When an N vacancy with added F (charge 0; 2.2 Å into the GaN from the interface at the Ga face (0001) of GaN; nearest its centre are F at 0.0 Å, Ga at 1.9 Å and Ga at 1.9 Å) in a stack of coherently strained Al$_{0.25}$Ga$_{0.75}$N on GaN(0001) is calculated with PBEsol on HSE06 geometries (remark: atoms' shifts narrowly missed their lab check; one small model of the interface; the alloy is an ordered stand-in), the initial-state Ga 2p binding-energy shift caused by the defect (one atom 2.8 Å from the defect's centre, the higher in value of 2 sorts there) is 0.07 eV, the initial-state N 1s binding-energy shift caused by the defect (one atom 2.8 Å from the defect's centre) is 0.00 eV, the initial-state N 1s binding-energy shift caused by the defect (one atom 2.9 Å from the defect's centre) is 0.09 eV, the initial-state N 1s binding-energy shift caused by the defect (one atom 3.0 Å from the defect's centre) is 0.18 eV, the initial-state Ga 2p binding-energy shift caused by the defect (one atom 3.1 Å from the defect's centre) is 0.02 eV and the initial-state Ga 2p binding-energy shift caused by the defect (one atom 3.2 Å from the defect's centre) is 0.00 eV.
When an O vacancy (charge 0; 1.7 Å into the amorphous SiO2 from the interface at the N face (000-1) of GaN; nearest its centre are Ga at 1.3 Å, Si at 1.4 Å and O at 2.4 Å) in a stack of SiO2 on the polar faces of GaN is calculated with PBEsol on HSE06 geometries (remark: atoms' shifts narrowly missed their lab check; one small model of the interface), the initial-state Ga 2p binding-energy shift caused by the defect (one atom 1.3 Å from the defect's centre) is 0.41 eV, the initial-state Si 2p binding-energy shift caused by the defect (one atom 1.4 Å from the defect's centre) is 0.38 eV, the initial-state O 1s binding-energy shift caused by the defect (one atom 2.4 Å from the defect's centre) is 0.16 eV, the initial-state O 1s binding-energy shift caused by the defect (one atom 2.6 Å from the defect's centre, the 4th highest in value of 4 sorts there) is -0.11 eV, the initial-state O 1s binding-energy shift caused by the defect (one atom 2.6 Å from the defect's centre, the 3rd highest in value of 4 sorts there) is -0.05 eV and the initial-state O 1s binding-energy shift caused by the defect (one atom 2.6 Å from the defect's centre, the 2nd highest in value of 4 sorts there) is 0.13 eV.
We ran PBEsol on HSE06 geometries on an O vacancy with added 2 F (charge 0; 2.4 Å into the amorphous InGa3Zn2O8 from the interface; nearest its centre are F at 1.0 Å, F at 1.4 Å and Ga at 1.6 Å) in a stack of all-amorphous HfO$_2$-on-InGa$_3$Zn$_2$O$_8$ stack (remark: atoms' shifts narrowly missed their lab check; one small model of the interface) and found that its initial-state Ga 2p binding-energy shift caused by the defect (one atom 1.6 Å from the defect's centre) is 0.18 eV, its initial-state Ga 2p binding-energy shift caused by the defect (one atom 2.3 Å from the defect's centre) is 0.31 eV, its initial-state O 1s binding-energy shift caused by the defect (one atom 2.5 Å from the defect's centre) is 0.26 eV, its initial-state O 1s binding-energy shift caused by the defect (one atom 2.7 Å from the defect's centre) is -0.08 eV, its initial-state In 3d binding-energy shift caused by the defect (one atom 2.7 Å from the defect's centre) is 0.14 eV and its initial-state O 1s binding-energy shift caused by the defect (one atom 2.9 Å from the defect's centre, the 3rd highest in value of 3 sorts there) is -0.12 eV.